First-principles data

crystal, space group, case, method, remark, result, measured
alpha-quartz O₂Si, P3₂21, "complex formed by P substituting for Si and P substituting for Si, charge +1, spin 1/2, about C1 symmetry, nucleus: P with 4 O at 1.50 to 1.55 Å, part of the defect, 3.19 Å from the atom with the most spin", HSE06 hybrid DFT, this charge is never the stable one; the isotropic part lacks core polarization, weakest principal phosphorus-31 hyperfine coupling 26.2 MHz; ³¹P A-tensor principal component of second-largest magnitude 27.2 MHz; ³¹P principal hyperfine coupling constant (largest in magnitude) 50.1 MHz, -
theta-Al₂O₃, -, "N substituting for O, +2 charge state, spin-1/2, at the O site with 3 Al neighbors at an average distance of 1.83 Å, near-C1 symmetry", PBEsol on HSE06 geometries, -, spin population summed over all Al atoms 0.03 electrons; spin population summed over all N atoms 0.64 electrons; spin population summed over all O atoms 0.33 electrons, -
InGaZnO₄ in the amorphous phase, -, "Zn atom (bonded to 4 O; 2.46 Å from the defect) at interstitial H (charge +1; as a hydroxyl; nearest metals Zn at 2.3 Å, Zn at 2.5 Å, In at 2.5 Å, In at 2.6 Å and In at 2.8 Å)", r2SCAN meta-GGA, "not checked against measurements; a learned potential made the glass; without the cell's charged background, about 0.2 eV higher per unit of positive charge; with the core hole its sign may differ", "Zn 1s binding energy shift in the initial-state approximation, relative to the Zn mean in the pristine film -0.08 eV; initial-state Zn 1s core-level shift (CLS) from the same atom's binding energy in the pristine structure 0.20 eV", -
cluster of 5 Ni atoms on the bare NiAl(110) surface, -, not reacted with the substrate, r²SCAN+rVV10, this method missed its lab check; the program warned about an electronic state, energy of the heaped or upright form less the flat-lying form 0.31 eV, -
clean Ru(0001) surface, -, "reaction RuO4 → RuO3* + O* at a full inhibitor layer of thiophene (bound by thiophene → C4H4S*; 2.5 per nm²), less one molecule per cell,, 1.57 nm² surface unit cell", r²SCAN+rVV10, not checked against measurements; an unconfirmed saddle; other bonds change too, "TS energy relative to separated reactants -4.37 eV; transition-state energy difference between the inhibited and uninhibited surfaces (inhibited − uninhibited, each at its best site) 0.89 eV", -
the reaction Ir(CH2CHCH2)2(CH2CCH2)* → Ir(CH2CHCH2)2* + CH2CCH2* on Ir(211), -, -, rev-vdW-DF2, this method puts whole depositions too far uphill, ΔEr (each adsorbed species calculated separately) -0.45 eV, -
an isolated pair of neutral Fe and Se atoms, -, "lowest electronic state found, relative to the separate atoms", scalar-relativistic MP2, "not checked against measurements; less sure, as one determinant describes the pair poorly", two-body interaction energy at 1 Å separation 98.98 eV, -
amorphous indium gallium zinc oxide with an atomic ratio of In:Ga:Zn = 1:3:6, -, "Zn atom (bonded to 4 O at 1.91 to 2.01 Å), non-defective cell, melt-quench realization 4", HSE06 on r²SCAN geometries, such values missed their lab check; a learned potential made the glass, ⁶⁷Zn quadrupole coupling constant (C_Q) -19.5 MHz, -
m-HfO₂, -, "complex formed by Zr substituting for Hf and a N interstitial, charge +3, C1 symmetry, atom: the defect's N, with 3 O, 1 Zr and 2 Hf as neighbours", r2SCAN meta-GGA, the structure may be metastable in r2SCAN, largest principal self-force constant with all other atoms frozen 42.9 eV/Å²; second-largest eigenvalue of the single-atom Hessian (all other atoms frozen) 26.0 eV/Å²; on-site force constant along the softest direction (all other atoms fixed) 21.6 eV/Å², -
layered Ruddlesden-Popper perovskite Ca₃Zr₂O₇, -, "(001) film at 0% biaxial strain, space group Cmc21, the ideal Ruddlesden-Popper cell's axes a ≤ b", DFT-LDA, not checked against measurements, mean Zr polar displacement ⟨ua⟩ 0.042 Å; average polar shift of Zr in the b direction 0.042 Å; mean polar off-centring of zirconium along the c axis 0.000 Å; ionic polarization calculated from formal charges 14.9 μC cm⁻², -
AsGa, -, Mg substituting for Ga, HSE06 + a hydrogenic model with r²SCAN's band mass, "spin-orbit coupling matters here, and is left out; not checked against measurements", (1−/0) level relative to the valence band maximum 0.03 eV; (1−/0) level's depth below the conduction band minimum 1.33 eV, "AsGa (F-43m): defect level above the valence band 0.03 eV (for Mg, simple acceptor), defect level above the valence band 0.03 eV (for Mg, shallow acceptor)"
elementary step HCOOH* + * → CHOH* + O* on Mo(111), -, -, harmonic transition-state theory on RPBE//rev-vdW-DF2, -, "log10 kf(200 °C) in s⁻¹ 5.9; log10 kf(300 °C) in s⁻¹ 7.2; log10 kf(400 °C) in s⁻¹ 8.0; log10 of the reverse rate coefficient in s⁻¹ per surface site at 300 °C, for unit coverages of the reacting species 4.4; log10 of the reactive sticking coefficient at 300 °C -2.2", -
substitutional W on the Ti site at the 180° domain wall lying in the (100) plane of tetragonal PbTiO₃, -, "pseudomorphic to SrTiO₃, q = +2, defect coordinates (0.5, 0.5, 0.5) referred to the non-polar parent structure, defect coverage of one per 65 Å² of wall, planar wall displacement", HSE06 on r²SCAN+rVV10 geometries, "not checked against measurements; uncorrected for its images' field, which can attract the wall; may not be converged with the cell's length", "energy barrier for the domain wall to step through the defect in the easier direction 0.496 eV; activation energy of the single wall step that crosses the defect, taken in the harder direction 0.497 eV; overall energy barrier for the domain wall to pass the defect, easier direction 0.502 eV; largest overall uphill energy for the domain wall to get past the defect, harder of the two directions 0.504 eV", -
CoSi₂, Fm3̄m, "free-standing (111) nanofilm (thickness 3.07 nm), 30-atomic-layer slab, Si-terminated on both sides, unrelaxed spacing of 0.77 Å to the subsurface Co layer, ordered O adlayer (8.2 atoms/nm²) on the top surface, T = 300 K, transport along [101̄], projected onto atomic spheres", r2SCAN meta-GGA, -, proportion of the total ballistic conductance G_bal in atomic plane 12 from the top (a plane of silicon) 1.0 %; proportion of the total ballistic conductance G_bal in atomic plane 13 from the top (a plane of silicon) 0.9 %; proportion of the total ballistic conductance G_bal in atomic plane 14 from the top (a plane of cobalt) 7.2 %; proportion of the total ballistic conductance G_bal in atomic plane 15 from the top (a plane of silicon) 1.0 %; proportion of the total ballistic conductance G_bal in atomic plane 16 from the top (a plane of silicon) 1.0 %; proportion of the total ballistic conductance G_bal in atomic plane 17 from the top (a plane of cobalt) 6.9 %, -
Ge(OH)⁺ + O + 2e⁻ channel in electron ionization of gaseous GeO(OH), -, -, ωB97M-V//ωB97X-D3(BJ), not checked against measurements, minimum energy thermochemically required for the reaction at 0 K 10.80 eV, -
an As dangling bond (backed by two Ga and one In) near the interface of Al2O3 on In0.5Ga0.5As(110), -, "1.0 Å into the In0.5Ga0.5As from interface 2, the lower (110) face of In0.5Ga0.5As against Al2O3", HSE06 hybrid DFT, one site in one model; one charge is only metastable; this method failed its lab check on Si and SiC, 0/-1 CTL relative to the In₀.₅Ga₀.₅As VBM -0.12 eV; distance below the In₀.₅Ga₀.₅As CBM of the Fermi level at which charge states 0 and -1 have equal formation energy 0.64 eV; (0/-1) charge transition level above the a-Al₂O₃ VBM 3.16 eV; E_CBM(a-Al₂O₃) − ε(0/-1) 2.28 eV, -
gaseous SiCl3(NMe2)⁻, -, "doublet, anion of: trichloro(dimethylamino)silane", ωB97X-D3(BJ), -, q_Hirshfeld(Si) 0.20 e; Hirshfeld q_min(Cl) -0.34 e; highest net charge on an individual chlorine atom from Hirshfeld population analysis -0.23 e; Hirshfeld group charge q(NMe₂) -0.28 e; Hirshfeld spin density on Si 0.53; lowest Hirshfeld atomic spin density among the Cl atoms 0.05, -
diamond cubic Si, Fd-3m, "Ge on Si's site next to a vacancy of Si, charge -1, spin 3/2, about C3v symmetry, nucleus: Si with 4 Si at 2.36 to 2.37 Å, 3.94 Å from the atom with the most spin, mean of 6 alike", DD-PBE0 on HSE06 geometries, the ground state is unsure, spin density integrated over the atom's Voronoi cell 0.034 electrons, -
layer of O adatoms on the Al-terminated (110) face of gamma-phase TiAl, -, 1.37 nm² surface supercell, r²SCAN+rVV10//rev-vdW-DF2, not checked against measurements; the surface itself rearranges; lies above a mixture of thinner and denser layers in rev-vdW-DF2; the slab's lower magnetic state isn't used, "average formation energy per adsorbate at a coverage of 6.6 nm⁻², relative to gas-phase O₂ -4.65 eV; average formation energy per adsorbate at a coverage of 8.8 nm⁻², relative to gas-phase O₂ -4.70 eV; average formation energy per adsorbate at a coverage of 11.0 nm⁻², relative to gas-phase O₂ -4.73 eV; average formation energy per adsorbate at a coverage of 13.1 nm⁻², relative to gas-phase O₂ -4.77 eV; average formation energy per adsorbate at a coverage of 15.3 nm⁻², relative to gas-phase O₂ -4.78 eV; average formation energy per adsorbate at a coverage of 17.5 nm⁻², relative to gas-phase O₂ -4.82 eV", -
Al adatom on Al/Cu-terminated θ-CuAl2(101), -, top atoms rearranged into the most stable geometry found in the bulk-terminated surface cell, RPBE + transition-state theory with r²SCAN vibrations, the same calculation in r2SCAN missed its lab check on pure metals' adatoms; this form of the face wouldn't be stable in equilibrium; the path runs obliquely to this direction, "log10 of the surface-defect hopping diffusivity in cm²/s at 300 °C, parallel to [1̄1̄1] -5.8; log10(δD_s / cm³ s⁻¹) at 100 °C along [1̄1̄1], stoichiometric crystal -23.2; log10(δD_s / cm³ s⁻¹) at 300 °C along [1̄1̄1], stoichiometric crystal -18.0; log10(δD_s / cm³ s⁻¹) at 400 °C along [1̄1̄1], stoichiometric crystal -16.5", -
"thermal ALD of Ni2Si on Ni-terminated δ-Ni2Si(100) (axes b < a < c) from Ni(Me-amd)2, then SiH4, then H2", -, "doses: 10 Pa for 2 s then 100 Pa for 10 s then 100 Pa for 10 s, with 5 s purges, Me-amd: N,N'-dimethylacetamidinate", a mean-field microkinetic model on r²SCAN+rVV10//rev-vdW-DF2 (worse than guessing on published processes), "this model missed its lab check; growth from the precursor alone may be false; the precursor already loosens a ligand as it lands; the model has no sink for the precursor's carbon, so any that stays limits growth; saturation is unsure, as dense layers rebuild the surface; unlimited, CVD-like growth from an endless supply of gas, off the film's composition, with solid C favoured", net Ni growth per cycle at 100 °C 40 atoms/nm²; net Si growth per cycle at 100 °C 80 atoms/nm²; net Ni growth per cycle at 300 °C 130000 atoms/nm²; net Si growth per cycle at 300 °C 260000 atoms/nm²; net Ni growth per cycle at 400 °C 130000 atoms/nm²; net Si growth per cycle at 400 °C 270000 atoms/nm², -
In-Ga-O in the amorphous phase (In:Ga at. ratio 1:1), -, "Ga atom (bonded to 5 O at 1.88 to 2.04 Å) (the lower in coupling of 2 such), non-defective cell, melt-quench realization 3", r²SCAN with semicore states, such values missed their lab check; a learned potential made the glass, C_Q(⁷¹Ga) 15.2 MHz, -
transition state for gas-phase ligand exchange between MoF₆ and AlH(CH₃)₂ to give MoHF₅ and Al(CH₃)₂F, -, step 2 of 2 along the singlet reaction coordinate, ωB97X-D3(BJ), -, r_Al–F (bond formed during the reaction) 1.74 Å; Al–F Mayer BO (bond made in the reaction) 0.73, -
β-Si3N4(0001) with 6.0 NH2 and 6.0 NH per nm², -, "reaction N-H* + Si2H6 → N-SiH3* + SiH4 (first ligand exchange), 1.50 nm² cell", r²SCAN+rVV10, -, transition-state Bader charge of the reacting N atom -1.84 e; transition-state Bader charge of the reacting H atom 0.40 e, -